Calculated properties

| compound | symmetry | expt. | method | remark | total magnetic moment per atom [Bohr magnetons per atom] |
|---|---|---|---|---|---|
| γ′-Fe4N | Pm-3m | saturation moment per atom = 1.74 μB (γ' perovskite-type, powder, 80 K, saturation magnetization) | vdW-DF-cx | - | 1.90 |
| tetragonal Heusler Rh2FeSn | - | saturation moment per atom = 0.76 μB (tetragonally distorted Heusler, from low-field study) | rev-vdW-DF2 | - | 0.96 |
| molybdenum antimonide (Mo3Sb7) | Im-3m | - | rev-vdW-DF2 | - | 0.00 |
| pseudo-hollandite TlCr5Se8 | - | - | LDA | in its own antiferromagnetic order | 0.00 |